Calculated properties

SOGGA predicts that a (10-10) film of RhPdAs (about 11 Å thick (on the ordered crystal's own axes)) has a calculated E_g of 0.00 eV.
HSE06 gives a (010)-oriented film of MgNi5 (around 11 Å in thickness) a calculated E_g of 0.00 eV.
HSE06 predicts that the (001) surface of MgFeF4 in C2/c (7.1 Å film) has a calculated E_g of 3.74 eV.
HSE12s predicts that Zr10ZnCdPb6 in P-31m has a calculated E_g of 0.00 eV.